Simulation summary

formula & space group & case & theory & remark & result \\
\hline
Ni$_{2}$Pd$_{2}$GeSi & P4mm, tetragonal & SL with (m, n) = (1, 1) & MS2 & - & density of electronic states g(E) within roughly 0.4 eV on either side of the Fermi level 0.447 states/eV per atom \\
HfTaSi & Ima2, orthorhombic & - & r2SCAN+SOC & - & density of electronic states g(E) within roughly 0.4 eV on either side of the Fermi level 0.491 states/eV per atom \\
TaVIr$_{2}$ & P4/mmm, tetragonal & SL with (m, n) = (4, 4) & DFT (r2SCAN) & - & calculated energy gap 0.00 eV \\
FeCo$_{4}$ZnGa$_{2}$ & P4/mmm, tetragonal & - & DFT (PBEsol) & - & formation enthalpy -0.22 eV/atom \\
Sc$_{3}$Ru$_{2}$Fe & P4/mmm, tetragonal & - & MACE-MPA-0 (machine-learned potential) & - & formation enthalpy -0.37 eV/atom \\
Gd$_{2}$MoO$_{2}$ & I4/mmm, tetragonal & - & DFT (r2SCAN) & - & formation enthalpy -1.85 eV/atom \\
VZnCd$_{2}$ & P4/mmm, tetragonal & - & DFT (r2SCAN) & doubtful: it includes the strain energy of another functional's geometry & formation enthalpy 0.22 eV/atom \\
Zr$_{2}$WSiGe & Pmc2$_{1}$, orthorhombic & SL with (m, n) = (2, 2) & WC & - & calculated energy gap 0.00 eV \\
NbSeTe & - & 2D sheet & r2SCAN+D3(BJ) & - & density of electronic states g(E) within roughly 0.2 eV on either side of the Fermi level 0.996 states/eV per atom \\
CoNiSi$_{2}$ & Pmn2$_{1}$, orthorhombic & SL with (m, n) = (2, 2) & SOGGA & - & atomic volume 11.5 Å³ per atom \\
Ta$_{5}$VPdAu & Pm, monoclinic & SL with (m, n) = (2, 2) & PET-OMat-S (machine-learned potential) & - & B$_{0}$ 185 GPa \\
Hf$_{2}$CoIrNi$_{2}$Si$_{6}$ & R3m, rhombohedral & SL with (m, n) = (1, 1) & PET-OMat-S (machine-learned potential) & - & C$_{44}$ 26.13 GPa; Voigt-Reuss-Hill Poisson ratio ν$_{VRH}$ 0.372; longitudinal wave speed c$_{L}$ in a polycrystal 5.111 km s⁻¹; transverse elastic wave velocity in the polycrystal 2.305 km s⁻¹; Debye temperature from elastic wave velocities 312.2 K \\
HfCoPdIn & P4/nmm & - & DFT (PBEsol) & - & density of electronic states g(E) within roughly 0.4 eV on either side of the Fermi level 0.607 states/eV per atom; spin polarization around the Fermi energy 0.66 %; maximum site-projected spin moment 0.749 Bohr magnetons \\
BaSrGaNbO$_{6}$ & R-3m, rhombohedral & SL with (m, n) = (2, 2) & SevenNet-0 (machine-learned potential) & - & formation enthalpy -2.65 eV/atom \\
SnGeO$_{4}$ & Cmmm, orthorhombic & - & DD-RSH-CAM & - & calculated energy gap 4.35 eV \\
Ru$_{2}$Al$_{3}$ & I4/mmm, tetragonal & - & PET-OMat-S (machine-learned potential) & - & atomic volume 13.8 Å³ per atom \\